Simulation summary

Q: What does MS2 give for a sheet of GaN?
A: The average in-plane Young's modulus Y_2D is 120.2 N/m.

Q: What does PET-OMAD-S (machine-learned potential) give for an atomically thin sheet of WSeTe?
A: The average in-plane Young's modulus Y_2D is 104.9 N/m.

Q: What does PBE give for an atomically thin sheet of Sb2S3?
A: The average in-plane Young's modulus Y_2D is 71.57 N/m.

Q: What does r2SCAN give for a sheet of MoSeTe?
A: The average in-plane Young's modulus Y_2D is 95.55 N/m.

Task: estimate the PET-OMAD-S (machine-learned potential) result for an atomically thin sheet of ordered GaTe0.5Se0.5.
Answer: average in-plane Young's modulus Y_2D 59.54 N/m

Q: What does PBEsol give for an atomically thin sheet of TiSSe?
A: The average in-plane Young's modulus Y_2D is 75.23 N/m.

Task: estimate the MACE-MPA-0 (machine-learned potential) result for a sheet of PtSSe.
Answer: average in-plane Young's modulus Y_2D 59.66 N/m

Q: What does PET-OMat-S (machine-learned potential) give for an atomically thin sheet of BN?
A: The average in-plane Young's modulus Y_2D is 270.9 N/m.

Q: What does r²SCAN+D3(BJ) give for an atomically thin sheet of GaTe?
A: The average in-plane Young's modulus Y_2D is 65.56 N/m.

Q: What does LDA give for an atomically thin sheet of GaS?
A: The average in-plane Young's modulus Y_2D is 86.54 N/m.

Task: estimate the optB88-vdW result for an atomically thin sheet of PbSe.
Answer: average in-plane Young's modulus Y_2D 46.75 N/m

Task: estimate the PBEsol result for an atomically thin sheet of ordered AlSe0.5S0.5.
Answer: average in-plane Young's modulus Y_2D 76.20 N/m

Q: What does PET-MAD-S 1.6+D3(BJ) (machine-learned potential) give for an atomically thin sheet of ZnGa2Se4?
A: The average in-plane Young's modulus Y_2D is 96.06 N/m.

Task: estimate the PBEsol result for an atomically thin sheet of CrGaS2Br2.
Answer: average in-plane Young's modulus Y_2D 77.11 N/m and largest atomic spin magnetic moment 2.675 μB

Q: What does SevenNet-l3i5 (machine-learned potential) give for an atomically thin sheet of Bi2SeTe2?
A: The average in-plane Young's modulus Y_2D is 37.15 N/m.

Q: What does PBEsol give for an atomically thin sheet of WSSe?
A: The average in-plane Young's modulus Y_2D is 137.2 N/m.

Q: What does r2SCAN give for an atomically thin sheet of PdS2?
A: The average in-plane Young's modulus Y_2D is 66.40 N/m.

Task: estimate the GFN1-xTB (tight binding) result for a sheet of Si.
Answer: average in-plane Young's modulus Y_2D 57.01 N/m

Q: What does WC give for an atomically thin sheet of SnSe (remark: doubtful)?
A: The average in-plane Young's modulus Y_2D is 50.79 N/m.

Task: estimate the LDA result for an atomically thin sheet of MgCl2.
Answer: average in-plane Young's modulus Y_2D 39.25 N/m

Q: What does Stillinger-Weber (force field) give for an atomically thin sheet of MoS2?
A: The average in-plane Young's modulus Y_2D is 97.74 N/m.

Q: What does LDA give for a sheet of HfSSe?
A: The average in-plane Young's modulus Y_2D is 76.78 N/m.

Q: What does PET-OMat-S (machine-learned potential) give for an atomically thin sheet of SbOBr?
A: The average in-plane Young's modulus Y_2D is 86.92 N/m.

Q: What does PBEsol give for an atomically thin sheet of GeTe?
A: The average in-plane Young's modulus Y_2D is 50.18 N/m.

Task: estimate the AM05 result for an atomically thin sheet of ordered PbS0.5Se0.5.
Answer: average in-plane Young's modulus Y_2D 49.89 N/m

Q: What does MACE-MPA-0 (machine-learned potential) give for an atomically thin sheet of WTe2?
A: The average in-plane Young's modulus Y_2D is 98.35 N/m.

Q: What does PBEsol give for an atomically thin sheet of WS2?
A: The average in-plane Young's modulus Y_2D is 146.9 N/m.

Task: estimate the PBEsol result for an atomically thin sheet of SbVC2.
Answer: average in-plane Young's modulus Y_2D 133.1 N/m

Q: What does PBEsol give for an atomically thin sheet of MoTe2?
A: The average in-plane Young's modulus Y_2D is 87.77 N/m.

Q: What does PBEsol give for an atomically thin sheet of SnBiSbTe4?
A: The average in-plane Young's modulus Y_2D is 71.32 N/m.

Task: estimate the PBEsol result for an atomically thin sheet of ordered CdS0.5Se0.5.
Answer: average in-plane Young's modulus Y_2D 63.78 N/m

Task: estimate the r2SCAN result for an atomically thin sheet of Ga6TeSe3S2.
Answer: average in-plane Young's modulus Y_2D 77.36 N/m